| Formula | Symmetry | System | Functional | Remark | Result | measured |
|---|---|---|---|---|---|---|
| VReS2Se2 | - | freestanding sheet | rSCAN | - | calculated energy gap 1.21 eV | - |
| ordered Sn0.5Ge0.5 | R3m | - | DFT-PBEsol | - | heat of formation 0.09 eV atom⁻¹ | - |
| V7FeAg4O16 (vanadium iron silver oxide) | Pm | - | DFT-r2SCAN | - | net magnetic moment μ 0.54 Bohr magnetons per atom | - |
| CdHgTe2 | Pmc21 | +3.6% uniaxial strain along [100] | AM05 | doubtful: the gap is so narrow that the bands may be crossed or inverted | calculated minimum vertical band gap 0.020 eV | - |
| InGaSbCl | P3m1 | in the unit cell of InGaSbBr | rev-vdW-DF2 | - | density of electronic states g(E) within roughly 0.2 eV on either side of the Fermi level 0.268 states/eV per atom | - |
| AuCuIn8 intermetallic | C222 | - | DFT-PBE | - | volume per atom 24.9 Å³/atom | - |
| ordered Hf0.75Zr0.25S2 | C2/m | +1% axial strain in the [001] direction | rev-vdW-DF2 | doubtful | electron band mass 0.57 m0 | - |
| ordered Mg0.75Zn0.25S | Cmmm | - | DFT-PBEsol | - | heat of formation -1.25 eV atom⁻¹ | - |
| ordered GaSe0.625S0.375 | P3m1 | - | PET-OMat-S+D3(BJ) (machine-learned potential) | - | volume per atom 23.4 Å³/atom | - |
| HfPtS4 (hafnium platinum sulfide) | P2/m | (100) plane strained biaxially by +2%, remaining dimensions unchanged | optB86b-vdW | - | strain energy 7.486 meV atom⁻¹; average of the two in-plane principal stresses (tension taken as positive) 2.990 GPa | - |
| ordered HfSe0.5Te1.5 | Pm | - | PW91 | - | volume per atom 31.4 Å³/atom | - |
| B2 NiAl | Pm-3m | +2% uniaxial strain along [110] | EAM (force field) | - | strain energy 2.311 meV atom⁻¹; uniaxial stress σ (positive in tension) 3.335 GPa | - |
| Ag2PbAsI | P3m1 | - | DFT-PBE | - | bulk modulus B 31 GPa | - |
| Hg2SSe | P3m1 | +1% uniaxial strain along [0001] | DFT-PBE | - | lattice parameter a 4.321 angstrom; c lattice constant 7.169 angstrom; density ρ 7.338 g/cc; mean nearest-neighbor separation 2.632 angstrom; minimum first-shell distance around Hg 2.605 angstrom; maximum distance from Hg to its first-shell neighbors 2.727 angstrom | - |
| indium(II) selenide (InSe) | - | freestanding sheet, +1.2% in-plane biaxial strain | DFT-PBE | - | electron band mass 0.18 m0 | - |
| InGa4Al3N8 (indium gallium aluminum nitride) | Cm | +2% axial strain in the [001] direction | DFT-r2SCAN | - | calculated energy gap 2.04 eV | - |
| ZnPtP2 (zinc platinum phosphide) | R3m | - | PET-OMat-S (machine-learned potential) | - | lowest optical-branch frequency at the BZ center (negative for an imaginary mode) 45.13 cm⁻¹ | - |
| cadmium indium selenide (CdIn2Se4) | Aem2 | - | DFT-PBE | - | electron band mass 0.11 m0 | CdIn2Se4 (phase not stated): electron mass = 0.15 m_e |
| HfVO4 (hafnium vanadium oxide) | Pc | - | SevenNet-0 (machine-learned potential) | - | lowest optical-branch frequency at the BZ center (negative for an imaginary mode) 56.78 cm⁻¹ | - |
| GdYTe2 (gadolinium yttrium telluride) | P-6m2 | (11-20)-plane biaxial strain: -1.2% | DFT-PBEsol | doubtful | density of electronic states g(E) within roughly 0.2 eV on either side of the Fermi level 0.992 states/eV per atom; DOS spin polarization near E_F -29.52 % | - |
| ZrWSe5 | I4mm | at 3 GPa | DFT-PBE | doubtful | density of electronic states g(E) within roughly 0.2 eV on either side of the Fermi level 0.537 states/eV per atom | - |
| tetragonal barium acetylide | I4/mmm | - | DFT-PBEsol | - | volume per atom 22.2 Å³/atom | - |
| EuAg3Hg2 intermetallic | Cmmm | - | SevenNet-0 (machine-learned potential) | - | bulk modulus B 59 GPa | - |
| NaFeSn2O6 (sodium iron tin oxide) | C2/c | (001)-plane biaxial strain: +0.8% | LAK | not the ground state | maximum site-projected spin moment 4.161 Bohr magnetons | - |